First-principles data

HSE06 predicts that a La-site vacancy in rhombohedral perovskite lanthanum aluminium oxide (most stable geometry for each charge state) (remark: rough, as the host's stress is far from linear; not checked against measurements) has a pressure derivative of the (-1/-2) level position above the valence-band maximum of -1 meV/GPa and a shift per unit pressure of the (-1/-2) trap depth measured from the conduction band edge, EC − ET of -9 meV/GPa.